{"compound": "O1-NiO₂", "system": "temperature: 600, bands: hse06, carriers: electrons, doping: 19", "method": "AMSET without the carriers' screening of phonons (r2SCAN's bands fitted to HSE06's, with spin-orbit coupling)", "thermoelectric power from AMSET for 10¹⁹ electrons/cm³ at 600 K [μV K⁻¹]": -516, "n-type PF_max at 600 K calculated with AMSET [μW/(cm K²)]": 38.0, "AMSET-calculated best-axis power factor (PF) at 600 K, maximized over electron concentration [μW/(cm K²)]": 46.9, "AMSET peak σS² along the most favourable axis divided by σS² along the least favourable axis at equal n-type doping and 600 K": 2.3, "ZT at optimal n-type doping (T = 600 K, assumed κL)": 1.38}
{"compound": "sodium gallium antimonide (NaGaSb₄)", "space_group": "Pnma, no. 62", "system": "temperature: 600, bands: hse06, carriers: electrons, doping: 19", "method": "AMSET without the carriers' screening of phonons (r2SCAN's bands fitted to HSE06's, with spin-orbit coupling)", "thermoelectric power from AMSET for 10¹⁹ electrons/cm³ at 600 K [μV K⁻¹]": -345, "n-type PF_max at 600 K calculated with AMSET [μW/(cm K²)]": 28.3, "AMSET-calculated best-axis power factor (PF) at 600 K, maximized over electron concentration [μW/(cm K²)]": 41.2, "AMSET peak σS² along the most favourable axis divided by σS² along the least favourable axis at equal n-type doping and 600 K": 3.2, "ZT at optimal n-type doping (T = 600 K, assumed κL)": 0.79}
{"compound": "IrSbS3", "space_group": "Pnma", "system": "temperature: 600, bands: hse06, carriers: electrons, doping: 19", "method": "AMSET without the carriers' screening of phonons (r2SCAN's bands fitted to HSE06's, with spin-orbit coupling)", "thermoelectric power from AMSET for 10¹⁹ electrons/cm³ at 600 K [μV K⁻¹]": -434, "n-type PF_max at 600 K calculated with AMSET [μW/(cm K²)]": 13.6, "AMSET-calculated best-axis power factor (PF) at 600 K, maximized over electron concentration [μW/(cm K²)]": 20.3, "AMSET peak σS² along the most favourable axis divided by σS² along the least favourable axis at equal n-type doping and 600 K": 6.5, "ZT at optimal n-type doping (T = 600 K, assumed κL)": 0.59}
{"compound": "sulvanite-type VCu₃Te₄", "system": "temperature: 600, bands: hse06, carriers: electrons, doping: 19", "method": "AMSET without the carriers' screening of phonons (r2SCAN's bands fitted to HSE06's, with spin-orbit coupling)", "thermoelectric power from AMSET for 10¹⁹ electrons/cm³ at 600 K [μV K⁻¹]": -531, "n-type PF_max at 600 K calculated with AMSET [μW/(cm K²)]": 48.5, "AMSET-calculated best-axis power factor (PF) at 600 K, maximized over electron concentration [μW/(cm K²)]": 48.5, "AMSET peak σS² along the most favourable axis divided by σS² along the least favourable axis at equal n-type doping and 600 K": 1.0, "ZT at optimal n-type doping (T = 600 K, assumed κL)": 1.48}